First-principles data

[PBEsol] RbNaLi2O2 in Pmn21, (1 0 0) slab, d_slab = 3.4 Å: surface energy per unit area = 0.44 J/m2
[PET-OMAD-S (machine-learned potential)] rock-salt LaSe in Fm-3m, (1 1 0) slab, d_slab = 6.4 Å: surface energy per unit area = 0.72 J/m2
[PBEsol] Al3GaO6 in R3: volume per atom = 8.8 A^3/atom
[r2SCAN] Ca3NbO4 in Pm-3m: volume per atom = 12.7 A^3/atom